Simulation summary

Within HSE06, rhombohedral BaTiO3 is found to have a theoretical minimum direct band gap of 4.539 eV. When BaTiO3 (P4mm) is measured, the smallest direct gap is 3.05 eV (298 K, optical absorption).

Within PBE, ZrTi2PtSi4 (Pm) (uniaxial strain ε = -1.5% along [010]) is found to have a cell length a of 5.280 Å, a lattice constant b of 3.684 Å, a c-axis length of 6.474 Å, a calculated density of 6.578 g/cm3, a mean NN distance of 2.572 Å and a shortest center-to-vertex distance in the Zr coordination polyhedron of 2.677 Å.

La3BiAl2O9 (P4/mmm) was studied in revPBE, where its theoretical E_g equals 0.0 eV.

SiGe5P8 (Pm) was studied in PET-MAD-S 1.6 (machine-learned potential), where its ΔH_f equals 0.2 eV per atom.